Calculated properties

HfNb2Sn (space group P21/m), (010) surface, 7.2 Å film / r2SCAN+D3(BJ)+SOC / work function 3.87 eV
Be$_{2}$SSe$_{4}$Zn$_{3}$ (space group Cm), (010) slab, 5.7 Å slab / HISS / computed band gap 3.37 eV
LiBaBiI5Cl (space group P1) / HSE06 hybrid DFT / computed band gap 3.28 eV
SrCa2Au3 (space group P4/mmm) / WC / formation energy -0.74 eV/atom